First-principles data

We ran transition-state theory on RPBE on an individual Cl atom on the (111) surface of Ni (remark: the same calculation in r2SCAN+rVV10 missed its lab check on barriers) and found that its single-path hopping rate in the most favourable direction at 25 °C is 2e+10 s⁻¹ and its single-path hopping rate in the most favourable direction at 100 °C is 5.4e+10 s⁻¹.
When a single Ru adatom on W(110) covered by one pseudomorphic Ta layer is calculated with transition-state theory on RPBE with r2SCAN+rVV10's prefactor (remark: not checked against measurements; the added element's arrangement is assumed), the single-path hopping rate in the most favourable direction at 25 °C is 3.1 s⁻¹, the single-path hopping rate in the most favourable direction at 100 °C is 720 s⁻¹, the single-path hopping rate in the most favourable direction at 250 °C is 360000 s⁻¹ and the single-path hopping rate in the most favourable direction at 400 °C is 1.1e+07 s⁻¹.
We ran transition-state theory on RPBE with r2SCAN+rVV10's prefactor on an individual Al atom on the (110) surface of Mo (remark: the same calculation in r2SCAN+rVV10 missed its lab check on barriers) and found that its single-path hopping rate in the most favourable direction at 25 °C is 140000 s⁻¹, its single-path hopping rate in the most favourable direction at 100 °C is 4.4e+06 s⁻¹, its single-path hopping rate in the most favourable direction at 250 °C is 2.3e+08 s⁻¹ and its single-path hopping rate in the most favourable direction at 400 °C is 2.1e+09 s⁻¹.
We ran transition-state theory on PBEsol on an adsorbed Mo monomer on Rh(111) stretched biaxially by 1.5% (remark: not checked against measurements) and found that its single-path hopping rate in the most favourable direction at 25 °C is 43000 s⁻¹, its single-path hopping rate in the most favourable direction at 100 °C is 1.7e+06 s⁻¹, its single-path hopping rate in the most favourable direction at 250 °C is 1.1e+08 s⁻¹ and its single-path hopping rate in the most favourable direction at 400 °C is 1.1e+09 s⁻¹.
We ran transition-state theory on RPBE with r2SCAN+rVV10's prefactor on an individual Rh atom on the (100) surface of Ir (remark: the same calculation in r2SCAN+rVV10 missed its lab check on barriers) and found that its single-path hopping rate in the most favourable direction at 25 °C is 0.00025 s⁻¹, its single-path hopping rate in the most favourable direction at 100 °C is 0.42 s⁻¹, its single-path hopping rate in the most favourable direction at 250 °C is 2000 s⁻¹ and its single-path hopping rate in the most favourable direction at 400 °C is 220000 s⁻¹.
We ran transition-state theory on PBEsol with r2SCAN+rVV10's prefactor on an isolated Cu adatom on Cu(111) with in-surface Al at a concentration of 1/4 ML (remark: not checked against measurements; the added element's arrangement is assumed) and found that its single-path hopping rate in the most favourable direction at 25 °C is 1.1e+09 s⁻¹, its single-path hopping rate in the most favourable direction at 100 °C is 4.8e+09 s⁻¹, its single-path hopping rate in the most favourable direction at 250 °C is 2.7e+10 s⁻¹ and its single-path hopping rate in the most favourable direction at 400 °C is 7e+10 s⁻¹.
When Nb adatom on Nb(1 ML)/Ta(110), pseudomorphic is calculated with transition-state theory on r2SCAN+rVV10 (remark: not checked against measurements; functionals disagree on its spin; the added element's arrangement is assumed), the single-path hopping rate in the most favourable direction at 25 °C is 2.7e+07 s⁻¹, the single-path hopping rate in the most favourable direction at 100 °C is 2.5e+08 s⁻¹, the single-path hopping rate in the most favourable direction at 250 °C is 3.3e+09 s⁻¹ and the single-path hopping rate in the most favourable direction at 400 °C is 1.4e+10 s⁻¹.
When a single Ru adatom on Ru(0001) with Ir in a quarter of its top layer is calculated with transition-state theory on PBEsol with r2SCAN+rVV10's prefactor (remark: not checked against measurements; functionals disagree on its spin; the added element's arrangement is assumed), the single-path hopping rate in the most favourable direction at 25 °C is 91 s⁻¹, the single-path hopping rate in the most favourable direction at 100 °C is 11000 s⁻¹, the single-path hopping rate in the most favourable direction at 250 °C is 2.8e+06 s⁻¹ and the single-path hopping rate in the most favourable direction at 400 °C is 5.9e+07 s⁻¹.